formula	symmetry	case	method	remark	enthalpy difference with respect to the P-3m1 structure [meV per atom]
CoCu	Pm-3m	pressure: 10 GPa	DFT-LDA	doubtful: it includes the strain energy of another functional's geometry	222.8